Calculated properties

Task: estimate the HSE result for the Ni_i defect in CdI2-type NiO2 (remark: further charges may be stable).
Answer: (+/2+) level relative to the valence band maximum 2.06 eV and (+/2+) level's depth below the conduction band minimum 0.42 eV

Task: estimate the HSE result for the Si_P defect in tetragonal MgP2 (P43212, tetragonal) (8b site (0.2, 0.72, 0.44)).
Answer: (0/+) level relative to the valence band maximum 0.38 eV, (0/+) level's depth below the conduction band minimum 1.77 eV, (−/0) level relative to the valence band maximum 1.16 eV and (−/0) level's depth below the conduction band minimum 1.00 eV

Q: What does r2SCAN with HSE06 band edges give for F on Se's site in RhSbSe (P213) (remark: further charges may be stable)?
A: The (0/+) level relative to the valence band maximum is 1.14 eV and the (0/+) level's depth below the conduction band minimum is 0.05 eV.

Task: estimate the DD-RSH-CAM result for the v_Te defect in monoclinic CdZn2Te3 (Cc, monoclinic) (site 4a: 0.13 0.26 0.87) (remark: further charges may be stable).
Answer: (0/2+) level relative to the valence band maximum 0.99 eV, (0/2+) level's depth below the conduction band minimum 1.46 eV, (2−/0) level relative to the valence band maximum 1.79 eV and (2−/0) level's depth below the conduction band minimum 0.67 eV